With r2SCAN, we obtain for orthorhombic Na₃Sr₂CaSb₂Bi(010) surface (No. 38) (13.9 Å thick) an EA of 2.01 eV.
With BLYP, we obtain for tetragonal K₂HgGeSe₄(100) surface (No. 121) (15.9 Å thick) an EA of 3.27 eV.
Calculations on a 2D form of monoclinic Sb₄S₂SeTe₃ (No. 8) (2L) with mTASK (remark: doubtful) yield an EA of 5.48 eV.
Calculations on rhombohedral InGa₄N₂As₃(112̄0) surface (No. 160) (5.6 Å thick) with PBEsol (remark: doubtful: the cell's symmetry or starting geometry may have kept it from a lower structure) yield an EA of 4.46 eV.
With r2SCAN, we obtain for triclinic BaI₄(100) surface (No. 2) (11.5 Å thick) an EA of 4.51 eV.
Calculations on a 2D form of h-BN (No. 194) (3L) with rev-vdW-DF2 yield an EA of 1.74 eV. When BN (cubic, F-43m) is measured, the electron affinity is -0.3 eV.
Calculations on hexagonal CsSnBi(112̄0) surface (No. 186) (9.2 Å thick) with LAK yield an EA of 2.86 eV.
Calculations on monoclinic MgCu₂SiSSe₃(010) surface (No. 8) (4.0 Å thick) with SCAN+rVV10 yield an EA of 3.13 eV.
With N12-SX, we obtain for monoclinic InAlTe₃(010) surface (No. 9) (12.9 Å thick) an EA of 3.85 eV.
Calculations on orthorhombic ordered InP₀.₅As₀.₅(110) surface (No. 29) (10.3 Å thick) with r²SCAN+rVV10 yield an EA of 4.46 eV.
Calculations on rhombohedral CuIrS₂(112̄0) surface (No. 166) (10.7 Å thick) with r²SCAN+SOC yield an EA of 4.87 eV.
With r²SCAN+rVV10, we obtain for a sheet of Cu2MoSe4 (P-42m) (1 layer) an EA of 4.37 eV.